First-principles data

1. reaction Ru(C2H5)Cp(CO)2* + O* → Ru(C2H4)Cp(CO)2* + OH* on Ru(0001) precovered with 7.5 O per nm², supercell area of 1.59 nm²: optB88-vdW//rev-vdW-DF2 (remark: the same calculation in rev-vdW-DF2 missed its lab check on clean surfaces' barriers; an adsorbed state may be short-lived) activation energy relative to the separately adsorbed reactants 1.92 eV
2. conversion of adsorbed Pt(CH3)2(CO)2 and adsorbed hydrogen into adsorbed Pt(CH3)(CO)2 and adsorbed CH4 on Pt(111): optB88-vdW//rev-vdW-DF2 (remark: the same calculation in rev-vdW-DF2 missed its lab check) activation energy relative to the separately adsorbed reactants 0.85 eV
3. reaction Rh(CH2CHCHCH2)(Cp)* + O* → Rh(CH2CHCHCH2)* + cyclo[CH(O)CHCHCHCH]* on Rh(100): rev-vdW-DF2 (remark: this method missed its lab check; an adsorbate's ring lies on the surface, and has nearly left its metal; only an estimate, as no saddle converged) activation energy relative to the separately adsorbed reactants 1.53 eV
4. H-transfer step N2H4(ad) + hfac(ad) → NH2NH(ad) + hfacH(ad) on the (100) facet of Ir, Hhfac: hexafluoroacetylacetone (enol), hfac: hexafluoroacetylacetonate: r²SCAN+rVV10//rev-vdW-DF2 (remark: the same calculation in rev-vdW-DF2 missed its lab check) activation energy relative to the separately adsorbed reactants 0.36 eV
5. the reaction H2O* + Cl* → HCl* + OH* on Al-terminated Ni2Al3(10-11): optB88-vdW//rev-vdW-DF2 (remark: the same calculation in rev-vdW-DF2 missed its lab check; a lower minimum lies just before the saddle) activation energy relative to the separately adsorbed reactants 0.73 eV
6. reaction MoCl5* + H* → MoCl4* + HCl* on Mo(321) precovered with 10.8 H per nm², supercell area of 1.11 nm²: optB88-vdW//rev-vdW-DF2 (remark: the same calculation in rev-vdW-DF2 missed its lab check on clean surfaces' barriers; it may split as it lands; the barrier may be far too high, as the path may not begin at the reactant's lowest pose; the layer rearranges into a higher form than its reference, and a lower one may exist; the path's real top is probably higher; only an estimate, as no saddle converged) activation energy relative to the separately adsorbed reactants 1.99 eV
7. Al(CH3CH(CH2)CH3)2* + CuCl* → Al(CH3CH(CH2)CH3)2Cl* + Cu* on Al/Cu-terminated η2-CuAl(001), axes b < c < a: rev-vdW-DF2 (remark: this method missed its lab check) activation energy relative to the separately adsorbed reactants 0.32 eV
8. reaction Ti(N(CH3)2)3(Cp)* + H* → Ti(N(CH3)2)2(Cp)* + HN(CH3)2* on Si-terminated C54-TiSi2(111) precovered with 13.2 H per nm², supercell area of 1.82 nm²: optB88-vdW//rev-vdW-DF2 (remark: the same calculation in rev-vdW-DF2 missed its lab check on clean surfaces' barriers; the surface itself rearranges; the layer rearranges into a lower form than its reference; the layer has a lower arrangement that the search missed; the barrier may be too high, as the path starts above the reactants' lowest state; the layer rearranges into a higher form than its reference, and a lower one may exist; the search may have missed a lower arrangement of the layer; may include a further rebuilding of the surface; the barrier may be too low, as DFT didn't follow the whole path; a lower path may have been missed; DFT didn't follow the whole path) activation energy relative to the separately adsorbed reactants 3.17 eV
9. the reaction TiCl4* + H* → TiCl3* + HCl* on Si/Ti-terminated Ti5Si3(0001): RPBE//rev-vdW-DF2 (remark: the program warned about an electronic state; a much lower path may exist; the path's real top is probably higher; only an estimate, as no saddle converged) activation energy relative to the separately adsorbed reactants 2.55 eV
10. surface reaction MoF6* + SiI3* → MoF5* + SiFI3* on the mixed Mo/Si-terminated (110) surface of tetragonal MoSi2: optB88-vdW//rev-vdW-DF2 (remark: the same calculation in rev-vdW-DF2 missed its lab check; the path may rise further; only an estimate, as no saddle converged) activation energy relative to the separately adsorbed reactants 0.43 eV
11. reaction Al(CH3CH(CH2)CH3)3F* + ZrF3* → Al(CH3CH(CH2)CH3)2F* + Zr(CH3CH(CH2)CH3)F3* on Al-terminated D023-ZrAl3(110): optB88-vdW//rev-vdW-DF2 (remark: the same calculation in rev-vdW-DF2 missed its lab check; the barrier may be too low, as DFT didn't follow the whole path) activation energy relative to the separately adsorbed reactants 0.25 eV
12. Al(C2H5)3* + RuCl2(CO)3* → Al(C2H5)3Cl* + RuCl(CO)3* step on the (110) surface of RuAl with mixed Al/Ru termination: optB88-vdW//rev-vdW-DF2 (remark: the same calculation in rev-vdW-DF2 missed its lab check; the barrier may be too low, as DFT didn't follow the whole path) activation energy relative to the separately adsorbed reactants 0.93 eV
13. reaction Si3H8(a) + F(a) → SiH3SiH2SiH2(a) + HF(a) on Si-terminated (112) tetragonal WSi2 precovered to 14.5 F per nm², supercell area of 1.24 nm²: rev-vdW-DF2 (remark: this method missed its lab check on clean surfaces' barriers; the surface itself rearranges; the layer rearranges into a lower form than its reference; the layer has a lower arrangement that the search missed; may include a further rebuilding of the surface) activation energy relative to the separately adsorbed reactants 1.93 eV
14. reaction H2O* + F* → HF* + OH* on Al/Cu-terminated θ-CuAl2(101): rev-vdW-DF2 (remark: this method missed its lab check; a lower minimum lies just before the saddle) activation energy relative to the separately adsorbed reactants 0.71 eV
15. reaction Ti(N(CH3)2)3(Cp)* + H* → Ti(N(CH3)2)2(Cp)* + HN(CH3)2* on N/Ti-terminated TiN(100): rev-vdW-DF2 (remark: this method missed its lab check) activation energy relative to the separately adsorbed reactants 1.43 eV
16. reaction Hf(CH3O)(MeCp)2(CH3)* + H* → Hf(CH3O)(MeCp)2* + CH4* on Si-terminated HfSi(210) (axes b < c < a): optB88-vdW//rev-vdW-DF2 (remark: the same calculation in rev-vdW-DF2 missed its lab check) activation energy relative to the separately adsorbed reactants 1.87 eV